Simulation summary

1. wurtzite GaP, +0.5% biaxial strain in the (11-20) plane: r2SCAN static dielectric constant 11 [experiment: unstrained GaP (zincblende, F-43m): static permittivity = 11.1 (300 K)]
2. RbAgBr<sub>2</sub> in R-3m: PBEsol static dielectric constant 8
3. Cs<sub>3</sub>SeO<sub>4</sub>H in P-43m: LDA static dielectric constant 7
4. NaMg<sub>2</sub>AlS<sub>4</sub> in I-42m, +2.4% biaxial strain in the (100) plane, other dimensions held: r2SCAN static dielectric constant 7
5. MgO in Fm-3m, +3% shear strain between [001] and [110]: r2SCAN static dielectric constant 10 [experiment: unstrained MgO (periclase, Fm-3m): static permittivity = 9.8]
6. InPS<sub>2</sub>Se<sub>2</sub> in P1: PBEsol static dielectric constant 11
7. K<sub>2</sub>CdSnBr<sub>6</sub> in R3: PBEsol static dielectric constant 15
8. Sr<sub>3</sub>STe<sub>2</sub> in P-3m1: PBEsol static dielectric constant 12